Calculated properties

| compound | space group | theory | mean atomic volume [Å³/atom] |
|---|---|---|---|
| NbNi₂Ta | P4/mmm, No. 123 | PBEsol | 13.8 |